Computed values

According to DFT-r2SCAN, O at the Σ3 symmetric tilt boundary with (111) boundary plane and [1-10] tilt axis in fcc Cu (most favorable interstitial site, 1 solute per 0.66 nm² of boundary) (remark: this method missed its lab check) has a segregation energy from an interstitial site in bulk Cu (negative if bound) of -0.09 eV.